{"compound": "tetragonal AlAs3In2(100) surface", "space_group": "I-4m2", "system": "AlAs3In2-terminated, with AlAs3In2 beneath", "method": "r2SCAN+rVV10", "surface formation energy [J/m2]": 0.77}